Formula, Symmetry, Case, Theory, Result
Nb2ON2F, I4/mmm, -, DFT (r2SCAN), total magnetic moment per atom 0.00 μB per atom
GaTlLiSbO6, R3, -, r2SCAN+rVV10, volume per atom 10.9 Å³/atom
Be4B6O12S, R3c, -, DFT (r2SCAN), "phonon thermal conductivity κph in the direction where it is highest, from the Boltzmann equation with r2SCAN at 300 K 5.22 W m-1 K-1"
InHg2NaTe4, I-4, -, DFT (r2SCAN), total magnetic moment per atom 0.00 μB per atom
NbCuGa2, P4/mmm, (101) surface, DFT (r2SCAN), surface energy γ 1.86 J/m^2
Y5Sn2Se5, I4/mmm, -, DFT (r2SCAN), hyperbolic bandwidth 0.65 eV; CIELAB chroma C*ab 12; perceptual lightness L* 61; redness (a*) 9; CIE 1976 colour parameter b* 8; minimum plasma energy over polarizations 0.41 eV
ScZr4B4C3, P-3m1, -, DFT (r2SCAN), ΔHf -0.92 eV/atom
Si2As2Te5, P-3m1, -, r2SCAN+D4, modulus of elasticity in shear 26 GPa; Young modulus 64 GPa